Calculated properties

* Ge3Sn6C (space group R3m): HSE06 formation energy 0.39 eV/atom
* SnNiCdSe4 (space group I-4): r2SCAN+rVV10 (remark: not the ground state) largest spin moment on one atom 1.274 μB